Compound  Symmetry  Method  Formation energy [eV/atom]
Ta9IrSb2  P-4m2, #115  r2SCAN+rVV10  -0.27